Calculated properties

HSE06 gives BTe (Fmm2) (shear strain of +1.12% between the [010] and [100] directions) a calculated E_gap of 1.99 eV.
r2SCAN predicts that TaNb2Mo3 (I4/mmm) (I4/mmm order with 56% unlike pairs) has a density ρ of 10.88 g/cc, a mean nearest-neighbor separation of 2.782 Å, a cell length a of 4.553 Å and a length of lattice vector c of 19.28 Å.
PBEsol gives Nb2Co3Cu (R-3m) (-1% biaxial strain in the (10-10) plane) a density of states within about 0.2 eV of the Fermi energy of 1.320 states/eV per atom, a strain-induced change in total energy of 3.480 meV per atom and a mean in-plane stress (negative in compression) of -4.583 GPa.
PBEsol predicts that HgInAs (C2/m) (uniaxial strain ∥ [001]: +1.2%) has a cell length a of 5.846 Å, a cell parameter along the b axis of 5.715 Å, a length of lattice vector c of 8.977 Å, a density ρ of 9.191 g/cc, a mean nearest-neighbor separation of 2.790 Å and a shortest As–neighbor distance in the first coordination shell of 2.601 Å.